[r2SCAN ΔSCF] InGaZnO4 (amorphous, quench rate = 270 K/ps), hydroxyl's O at interstitial H (charge +1) (remark: a learned potential made the glass; without the cell's charged background, about 0.2 eV higher per unit of positive charge; some sites include a lasting rearrangement of the glass): average O 1s chemical shift from the mean oxygen binding energy in the defect-free film (32 sites) = 1.58 eV, O 1s BE shift vs. the defect-free film's O mean (lowest of 32 sites) = 0.35 eV, ΔBE(O 1s) relative to the O mean in the defect-free film (max of 32 sites) = 2.48 eV, O 1s core-level shift (CLS) from the mean O 1s binding energy of the defect-free film, averaged over the 6 sites with 2 In and 1 Zn nearest neighbours = 1.43 eV, O 1s core-level shift (CLS) from the mean O 1s binding energy of the defect-free film, averaged over the 4 sites with 1 In and 1 Ga nearest neighbours = 1.74 eV, O 1s ⟨ΔE_b⟩ over the 6 sites with bonds to 1 In, 1 Ga and 1 Zn (zero at the mean O binding energy of the film without defects) = 1.78 eV
[r2SCAN+rVV10//rev-vdW-DF2] Re2(CO)10(cr), molecular crystal, space group C2/c, Z = 2 in the primitive cell (remark: the same calculation in rev-vdW-DF2 missed its lab check on differences between like compounds; melting and decomposition are ignored): log₁₀[p_vap(-25 °C)/Pa] = -4.7, log₁₀[p_vap(25 °C)/Pa] = -1.1, log₁₀[p_vap(75 °C)/Pa] = 1.5, T_subl at p_sat = 1 Torr = 363 K
[transition-state theory on r2SCAN+rVV10] Si(100)-(2×1), with one Cl on each dimer atom, etch step (*Ge)2SiCl2 + Cl2(g) → (*Ge)SiCl3 + *GeCl (Cl2 breaking the Si-Ge back bond; once the site has reacted with 1 Cl2; Ge in place of two of the site's Si neighbours), 1.18 nm² cell (remark: this method missed its lab check on barriers; a lower path may exist; includes the strain of a crowded layer): log10 of the rate per vacant site in s⁻¹ for barrier crossing from the gas phase, 1 Torr and 25 °C = -4.6, log10 of the rate per vacant site in s⁻¹ for barrier crossing from the gas phase, 1 Torr and 250 °C = -1.6, log10 of the rate per vacant site in s⁻¹ for barrier crossing from the gas phase, 1 Torr and 600 °C = 0.1, log10 of the surface reaction rate constant in s⁻¹ at 25 °C, from the adsorbed state = 2.4, log10 of the surface reaction rate constant in s⁻¹ at 250 °C, from the adsorbed state = 6.2
[DFT-PBEsol] a 2-atom Mo cluster on α-cristobalite SiO2(101) with 4.9 single silanols per nm², lowest form found, unreacted with the surface (remark: the same calculation in r2SCAN+rVV10 missed its lab check; rests on an intact structure that is metastable against reacting with the surface): island binding energy per atom with respect to well-separated adatoms (> 0 if bound) = 2.51 eV, detachment energy of one atom to an isolated adatom = 5.01 eV, E_f/atom, referenced to the bulk metal = 4.31 eV, energy released per atom on forming the adsorbed cluster from free gas-phase atoms (positive if exothermic) = 2.81 eV
[PBEsol on r2SCAN geometries] amorphous Ta50N32O18 with one Ta atom replaced by Cu, mean across local environments, one per site (remark: not checked against measurements; a learned potential made the glass; sites were chosen for an easy hop of the host's atom): defect-pair binding energy with a neighbouring V_Ta (positive: attractive, negative: repulsive) = -0.36 eV
[PBEsol + Boltzmann transport with a constant relaxation time] TiPtSi (space group Pnma), r2SCAN structure, axes b < a < c (remark: the same calculation in r2SCAN missed its lab check on Hall coefficients for a constant mean free path; a component's sign depends on the scattering that is assumed): initial slope dρ_H/dB of the ordinary Hall resistivity for B ∥ a at 295 K (negative if electron-like) = -23.9 ×10⁻¹⁰ m³/C, weak-field ordinary Hall coefficient at 295 K with the magnetic field along the b axis = 47.0 ×10⁻¹⁰ m³/C, low-field ordinary R_H (295 K, H ∥ c) = 0.849 ×10⁻¹⁰ m³/C, ordinary ⟨R_H⟩ (295 K, B → 0, orientation average) = 7.97 ×10⁻¹⁰ m³/C
[DFT-r2SCAN] copper (Cu) (space group Fm-3m), freestanding [111]-oriented nanowire, 0.57 nm in diameter,, 14-atom repeat unit (remark: this method missed its lab check on elements' work functions): work function = 4.21 eV
[a collision-limit estimate on PBE0-D3(BJ)] the gas-phase reaction InCl2(OtBu) → InCl2 + OtBu (remark: not checked against measurements): log10(k∞,max/s⁻¹) at 200 °C = -10.9, log10(k∞,max/s⁻¹) at 300 °C = -5.5, log10(k∞,max/s⁻¹) at 400 °C = -1.7
[PBE0-D3(BJ)] gaseous SnMe(OMe)3: r(Sn-C) between the central atom and the ligand = 2.107 Å, r(Sn-O) between the central atom and the ligand = 1.961 Å, IAO atomic charge at the Sn center = 1.70 e, net Bader charge on the Sn center = 2.22 e
[LC-ωPBE-D3(BJ)/SMD//B3LYP-D4] the aqueous cleavage of the Si-N bond of Si(NH2)3-NHBH2 (a cluster model of SiBN) by HF2⁻, 3 further explicit waters, etchant at 1 mol/L, associative path (remark: this method missed its lab check): G_rel of the reactant complex (RC) at 25 °C, with the infinitely separated reactants set to zero = 19.0 kJ/mol, G_rel of the 1st TS (forming Si–F bond, 25 °C, zero at separated reactants) = 29.0 kJ/mol, Gibbs free energy of the first intermediate (adduct) relative to the separated reactants at 25 °C = -17.8 kJ/mol, free energy of the hydrogen-transfer transition state TS2 with respect to the isolated reactants at 25 °C = 76.9 kJ/mol, second-intermediate free energy referenced to the free reactants (adduct, 25 °C) = 51.4 kJ/mol, Gibbs free energy of TS3 (Si-N bond cleavage and H transfer) relative to the separated reactants at 25 °C = 59.1 kJ/mol
[transition-state theory on r2SCAN+rVV10] bare molybdenum(110), reaction [C4H9O3P]H* + HfCl4 → [C4H9O3P]HfCl3* + HCl at a full inhibitor layer of butylphosphonic acid (bound by BuPO3H2 → PC4H10O3* + ½ H2; 5.9 per nm²), less one molecule per cell,, 1.54 nm² periodic slab, gas held at 10 Pa (remark: not checked against measurements; a higher saddle may lie on the way; a lower path may exist; the reference layer relaxed to a lower form; with estimated vibrations): E_a(from adsorbed state, 250 °C) in the Arrhenius rate law = 2.27 eV, log10(A / s⁻¹) for the reaction from the adsorbed state at 250 °C = 12.5, log10 k_fwd (k_fwd in s⁻¹, adsorbed reactant) at 250 °C = -9.4, log10 of the reaction probability per impingement at T = 250 °C = -23.1
[DFT-r2SCAN] YAu2 (space group I4/mmm) (remark: not checked against measurements): ballistic conductance per unit area across the (001) plane = 0.491 ×10¹⁵ S/m², ballistic conductance per unit area across the (100) plane = 0.437 ×10¹⁵ S/m², ballistic conductance per unit area across the (110) plane = 0.450 ×10¹⁵ S/m², ballistic conductance per unit area across the (101) plane = 0.457 ×10¹⁵ S/m², ballistic conductance per unit area across the (111) plane = 0.458 ×10¹⁵ S/m², orientation-averaged ballistic conductance per unit area = 0.471 ×10¹⁵ S/m²
[DFT-PBEsol] B interstitial at the Σ5 (210)[001] symmetric tilt GB of CsCl-structured NiAl, 1.36 at/nm² of solute (remark: not checked against measurements): segregation energy relative to the equivalent site in bulk NiAl (negative if bound), most stable site = -3.13 eV
[HISS + one-dimensional multiphonon theory with HSE06 coupling] 4H-carborundum, substitutional Pt on the Si site, at a hexagonal (h) Si lattice site, total spin moment 2 μB in the 0 charge state and 3 μB in the -1 charge state (remark: the spin is unsure; other routes probably dominate; such values missed their lab check badly, and real capture can be far faster): direct multiphonon electron capture cross-section at 300 K, charge state 0 = 1.1e-22 cm²
[optB88-vdW//rev-vdW-DF2] the reaction acac* + CH3OH* → Hacac* + CH3O* on Ir(211), Hacac: acetylacetone (enol), acac: acetylacetonate (remark: the same calculation in rev-vdW-DF2 missed its lab check): E_act vs. separately adsorbed reactants = 0.58 eV
[r2SCAN ΔSCF on r2SCAN+rVV10 geometries] clean (0001) surface of ruthenium, Si atom (in SiH; bonded to H, and to 3 Ru of the surface) of reacted SiH3 (split into SiH (on Ru) and 2 × H (on Ru)), surface coverage 0.99 nm⁻² (remark: not checked against measurements; other products may be lower): Si 2p3/2 binding energy shift relative to Si bonded to 4 H in gas-phase SiH4, with the work function of the adsorbate-free surface added = -3.23 eV, Si 2p3/2 BE shift due to initial-state effects, relative to Si with bonds to 4 H in SiH4 vapor, with the adsorbate-free surface's WF added = 0.89 eV, screening contribution ΔE_scr to the Si 2p3/2 XPS shift from Si with 4 H nearest neighbours in SiH4 vapour, after adding the surface's pre-adsorption work function = -4.12 eV
[LAK] N on O's site in a stack of amorphous HfO2 between TiN(001) electrodes with 5.2 more O per nm², 4.7 Å from the electrode's outer plane at interface 1, in the amorphous HfO2, at a site bonded to 3 Hf, 8.6×10¹³ per cm² (remark: one site in one model): equilibrium defect charge state at the electrode's Fermi level = -1 e, Bader charge transfer from defect to electrode, in electrons gained by the electrode = -0.32, charge state of the N atom by Bader charge partitioning = -1.79 e
[HSE06 on r2SCAN geometries] amorphous indium-zinc oxide (1:3 In:Zn), Zn atom (bonded to 4 O; 3.69 Å from the defect) at an O vacancy (charge +2; the missing O was bonded to 1 In and 3 Zn; nearest metals In at 2.1 Å, Zn at 2.3 Å, Zn at 2.7 Å, Zn at 3.1 Å and Zn at 3.2 Å) (remark: such values missed their lab check; a learned potential made the glass): QCC C_Q for Zn-67 = 24.4 MHz
[DFT (LDA)] polar orthorhombic (Pca21) Hf0.5Zr0.5O2 with Sc on 6.25% of the cation sites and compensating vacancies on 1.56% of the O sites, (001) film with ε_xx = ε_yy = 0% in the film plane, one Hf15Zr15Sc2O63 SQS supercell, all polar units switched together via the tetragonal phase (remark: the same calculation in r2SCAN+rVV10 missed its lab check; real films switch at far lower fields): E_c (intrinsic, max. path slope, forward) = 11.0 MV/cm, intrinsic coercive field from max. dE/dP along the path, backward switching = 10.6 MV/cm
[a collision-limit estimate on CCSD(T)//PBE0-D3(BJ)] gas-phase reaction Al(OEt)3 → Al(OEt)2 + OEt (remark: not checked against measurements): log10(k∞,max/s⁻¹) at 200 °C = -32.6, log10(k∞,max/s⁻¹) at 300 °C = -23.2, log10(k∞,max/s⁻¹) at 400 °C = -16.6
[rev-vdW-DF2] CH3O overlayer on NiSi(111) with both Ni and Si exposed, surface cell area 1.16 nm² (remark: not checked against measurements; may be far too high, as forms that rebuild the surface were set aside): ΔE_f per adsorbate at θ = 10.4 nm⁻² (ref. CH4(g), H2O(g), H2(g)) = 0.45 eV
[transition-state theory on optB88-vdW//r2SCAN+rVV10] a-TiO2 (4.1 OH/nm²), reaction O-H* + TiCl4 → O-TiCl3* + HCl at a full inhibitor layer of acetic acid (bound by AcOH + OH* → C2H3O2* + H2O; 4.1 per nm²), less one molecule per cell,, 1.46 nm² periodic slab, gas held at 10 Pa (remark: not checked against measurements; one patch of a glass that a learned potential made; with estimated vibrations): common logarithm of the net per-site reaction rate in s⁻¹ at 150 °C, competition from other reactions ignored = 4.3, common logarithm of the net per-site reaction rate in s⁻¹ at 250 °C, competition from other reactions ignored = 4.1, common logarithm of the net per-site reaction rate in s⁻¹ at 350 °C, competition from other reactions ignored = 3.7
[PW6B95-D3(BJ)//ωB97X-D3(BJ)] the gas-phase ligand exchange MoF5 + Zn(C2H5)2 → Mo(C2H5)F4 + Zn(C2H5)F (remark: not checked against measurements): heat of reaction ΔH at 298 K = -54.4 kJ/mol
[optB88-vdW//r2SCAN+rVV10] clean TiSi2(001) with the C54 structure, reaction Hf(NO3)4 → HfN3O10* + NO2* (in which further bonds part too), 1.57 nm² supercell (remark: not checked against measurements; a structure isn't fully relaxed; other bonds change too; the slab has a lower form): energy of the adsorbed products relative to the separated reactants, with surface annealing = -10.09 eV